DFT-LDA predicts that LuN5Sc4 (space group I4/m, tetragonal) (remark: doubtful: it includes the strain energy of another functional's geometry) has an E_form of -2.3 eV atom⁻¹.
DFT-LDA predicts that AlAuCl4 (space group C2/m, monoclinic) (remark: doubtful: it includes the strain energy of another functional's geometry) has an E_form of -1.1 eV atom⁻¹.
DFT-LDA predicts that S8VW3 (space group P-6m2, hexagonal) (remark: doubtful: it includes the strain energy of another functional's geometry) has an E_form of -1.1 eV atom⁻¹.
WC predicts that Ge4Ni4Pd3Si (space group I4mm, tetragonal) has an E_form of -0.3 eV atom⁻¹.
DFT (PBEsol) predicts that AuC4Rb4Rh (space group P-3m1, trigonal) (remark: doubtful: it includes the strain energy of another functional's geometry) has an E_form of 0.2 eV atom⁻¹.
DFT (r2SCAN) predicts that GaO6OsSr2 (space group Fm-3m, cubic) (remark: not the ground state) has an E_form of -2.3 eV atom⁻¹.
MACE-MPA-0+D3(BJ) (machine-learned potential) gives ScTaO4 (space group Cmc21) an E_form of -3.3 eV atom⁻¹.
MACE-MPA-0 (machine-learned potential) gives CrMo2N3 (space group R-3, rhombohedral) an E_form of -0.4 eV atom⁻¹.